DFT results

* Cr5B4 (P42/mmc): r2SCAN mass per unit volume 6.41 g/cm³, E_hull (compound itself excluded from the hull) 46 meV/atom, atomization energy per atom 5.02 eV atom⁻¹, Fermi-level density of states 0.50 per eV per atom
* triclinic MnPd15AsS15 (P1): r2SCAN mass per unit volume 6.51 g/cm³, E_hull (compound itself excluded from the hull) 40 meV/atom, atomization energy per atom 3.96 eV atom⁻¹
* U3As5S (Pmmn): r2SCAN mass per unit volume 9.53 g/cm³, E_hull (compound itself excluded from the hull) 20 meV/atom, atomization energy per atom 4.81 eV atom⁻¹, Fermi-level density of states 0.49 per eV per atom
* triclinic La5NSe4 (P-1), NSP calculation: r2SCAN mass per unit volume 6.45 g/cm³, atomization energy per atom 5.53 eV atom⁻¹, Fermi-level density of states 0.515 per eV per atom